F substituting for O in α-quartz SiO2 in P3221 (5.56% F) was studied in PBEsol, where its average distance from the dopant site to its 2 nearest neighbors equals 2.099 angstrom and its relative change in volume per atom equals 5.494 %.